Simulation summary

We ran HISS on sodium substituting for aluminum (Na_{Al}) in AlN (total magnetic moment 3 μB for q = +1 and 2 μB for q = 0) (remark: the spin is unsure; this method missed its lab check) and found that its transition level above valence band (+1/0) is 1.34 eV and its transition level below conduction band (+1/0) is 5.28 eV.
We ran G0W0@r2SCAN + r2SCAN relaxation energies on cadmium substituting for tungsten (Cd_{W}) in WO3 (P21/c, #14) (remark: a charge may not be stable; the host's gap is unsure; the carriers probably lie mostly on the host's atoms; a doubtful quasiparticle; not converged with the cell's size; not checked against measurements) and found that its transition level above valence band (+1/0) is 0.87 eV.
We ran HSE on iron substituting for hafnium (Fe_{Hf}) in ordered Hf0.5Zr0.5O2 (Pc, #7) (total magnetic moment 5 μB for q = -1 and 4 μB for q = -2) and found that its transition level above valence band (-1/-2) is 3.37 eV and its transition level below conduction band (-1/-2) is 2.25 eV.
When a germanium–germanium defect pair (Ge_{La}–Ge_{La}) in hexagonal La2O3 (global-minimum configuration found for each charge state) is calculated with HSE (remark: its two charges lie on unlike sites or axes; not checked against measurements), the transition level above valence band (0/-2) is 3.61 eV, the pressure coefficient of the transition level's height above the valence band (0/-2) is 52 meV/GPa and the pressure coefficient of the transition level's depth below the conduction band (0/-2) is -47 meV/GPa.
We ran r2SCAN+rVV10+SOC on vanadium on W's site in free-standing monolayer WSi2N4 (remark: such values missed their lab check) and found that its transition level above valence band (0/-1) is 0.52 eV, its transition level below conduction band (0/-1) is 1.70 eV and its transition level relative to the vacuum level (0/-1) is -4.69 eV.
We ran DD-RSH-CAM on a nitrogen interstitial (N_{i}) in ordered In0.25Al0.75As (P-43m, #215) (alloy with an ordered atomic arrangement) (remark: a lower state may be missing; this method missed its lab check) and found that its transition level above valence band (+1/0) is 0.37 eV, its transition level below conduction band (+1/0) is 1.88 eV, its transition level above valence band (0/-1) is 1.06 eV, its transition level below conduction band (0/-1) is 1.19 eV, its transition level above valence band (-1/-3) is 1.84 eV and its transition level below conduction band (-1/-3) is 0.42 eV.
We ran r²SCAN on an extra Au atom in amorphous La2O3 (mean over cells' lowest sites) (remark: not checked against measurements; a learned potential made the glass) and found that its transition level above valence band (+1/-1) is 1.97 eV.
When a calcium–sulfur defect pair (Ca_{Ga}–S_{N}) in GaN (global-minimum configuration found for each charge state) is calculated with HSE (remark: not checked against measurements), the transition level above valence band (+1/0) is 0.32 eV, the pressure coefficient of the transition level's height above the valence band (+1/0) is -3 meV/GPa and the pressure coefficient of the transition level's depth below the conduction band (+1/0) is 41 meV/GPa.
We ran HSE on a chlorine–yttrium defect pair (Cl_{O}–Y_{Zr}) in m-ZrO2 (global-minimum configuration found for each charge state) (remark: not checked against measurements) and found that its transition level above valence band (0/-1) is 4.97 eV, its pressure coefficient of the transition level's height above the valence band (0/-1) is 11 meV/GPa and its pressure coefficient of the transition level's depth below the conduction band (0/-1) is -14 meV/GPa.
We ran HSE on platinum substituting for gallium (Pt_{Ga}) in GaP (total magnetic moment 0 μB for q = -1 and 1 μB for q = -2) (remark: the spin is unsure) and found that its transition level above valence band (-1/-2) is 1.51 eV and its transition level below conduction band (-1/-2) is 0.75 eV.
When iridium interstitial in amorphous InGaZnO4 (ensemble mean over amorphous models, lowest-energy site in each) is calculated with PBEsol on r2SCAN geometries (remark: not checked against measurements; a learned potential made the glass; charge or spin leaves the guest in some cells; a charge between them is left out, as it didn't stay on the guest; inside a band), the transition level above valence band (+3/-1) is 1.24 eV.
When Y substituting for B in free-standing single-layer h-BN is calculated with HSE (remark: the electrons may not be bound; such values missed their lab check), the transition level above valence band (0/-1) is 4.75 eV and the transition level relative to the vacuum level (0/-1) is -1.82 eV.